{"formula": "gaseous BH2N(C(CH3)(NCH(CH3)2))(CH(CH3)2)", "case": "10 Pa in N2 diluent (100 Pa)", "xc": "unimolecular rate theory on r2SCAN-D4//PBE0-D3(BJ)", "remark": "the same calculation in ωB97M-V missed its lab check on main-group rates; faster routes may be missing", "lg(k_upper / s⁻¹) at 400 °C, one-step unimolecular decomposition, sum over channels": 0.0}